Q: What does r²SCAN+U give for iron(II) titanate (FeTiO₃) [P1̄]?
A: The density ρ is 4.74 g/cm3 and the signed distance to the hull of all other phases (positive above) is -15 meV atom⁻¹.
Experiment gives FeTiO3 (rhombohedral, R-3) a density of 4.72 g/cm³ (298 K).

Q: What does r²SCAN+U give for quadruple perovskite CaCu₃Mn₄O₁₂ [Im3̄]?
A: The density ρ is 5.72 g/cm3 and the signed distance to the hull of all other phases (positive above) is 1 meV atom⁻¹.

Task: estimate the r2SCAN result for copper(I) vanadate (Cu₃VO₄) [I4̄2m].
Answer: density ρ 5.53 g/cm3, signed distance to the hull of all other phases (positive above) 50 meV atom⁻¹ and cohesive energy 4.81 eV per atom

Q: What does r2SCAN give for CoNi₄B₅ [Cmcm]?
A: The density ρ is 7.37 g/cm3, the signed distance to the hull of all other phases (positive above) is 1 meV atom⁻¹, the cohesive energy is 5.68 eV per atom and the DOS at EF is 0.32 per eV per atom.

Q: What does r2SCAN give for Li₂Mg₅Ni₃O₁₀ [P1̄]?
A: The density ρ is 4.40 g/cm3, the signed distance to the hull of all other phases (positive above) is 21 meV atom⁻¹ and the cohesive energy is 4.92 eV per atom.

Task: estimate the r2SCAN result for BiGaO₃ [R3̄].
Answer: density ρ 7.01 g/cm3, signed distance to the hull of all other phases (positive above) 66 meV atom⁻¹ and cohesive energy 4.36 eV per atom

Task: estimate the r2SCAN result for Ca3Pt2Cu2Si4 [Immm].
Answer: density ρ 6.08 g/cm3, cohesive energy 4.75 eV per atom and DOS at EF 0.43 per eV per atom

Q: What does PBE give for PdI₄Cl₂ [I4₁md]?
A: The density ρ is 1.35 g/cm3 and the cohesive energy is 1.90 eV per atom.

Q: What does r2SCAN give for BaNi3In5 [P6/mmm]?
A: The density ρ is 7.09 g/cm3, the signed distance to the hull of all other phases (positive above) is 24 meV atom⁻¹, the cohesive energy is 3.45 eV per atom and the DOS at EF is 0.45 per eV per atom.

Task: estimate the r2SCAN result for barium orthosilicate (Ba₂SiO₄) [P3̄m1].
Answer: density ρ 5.09 g/cm3, signed distance to the hull of all other phases (positive above) 99 meV atom⁻¹ and cohesive energy 6.04 eV per atom
As measured, Ba2SiO4 (Pnma) has a density of 5.48 g/cm³ (Eu2+-activated phosphor).

Task: estimate the r2SCAN result for Cu₂CrSnS₄ [I4̄2m].
Answer: density ρ 4.39 g/cm3, signed distance to the hull of all other phases (positive above) 149 meV atom⁻¹ and cohesive energy 3.78 eV per atom

Q: What does r²SCAN+D4 give for tetragonal lanthanum oxychloride?
A: The density ρ is 5.42 g/cm3 and the signed distance to the hull of all other phases (positive above) is -215 meV atom⁻¹.
In the lab, it shows a density of 5.41 g/cm³.

Task: estimate the r²SCAN+rVV10 result for HfOBr2 [P63/mmc].
Answer: density ρ 7.19 g/cm3, signed distance to the hull of all other phases (positive above) 137 meV atom⁻¹ and cohesive energy 5.42 eV per atom

Task: estimate the r2SCAN result for Li₆LuP₃ [P3̄m1].
Answer: density ρ 3.30 g/cm3, signed distance to the hull of all other phases (positive above) 96 meV atom⁻¹ and cohesive energy 3.30 eV per atom

Task: estimate the r2SCAN result for 4H hexagonal perovskite barium rhodate.
Answer: density ρ 6.94 g/cm3, signed distance to the hull of all other phases (positive above) 10 meV atom⁻¹, cohesive energy 5.05 eV per atom and DOS at EF 0.49 per eV per atom

Task: estimate the PBE result for Ta₃Re₂Ir [P3̄m1].
Answer: density ρ 18.69 g/cm3, signed distance to the hull of all other phases (positive above) 120 meV atom⁻¹, cohesive energy 8.26 eV per atom and DOS at EF 1.03 per eV per atom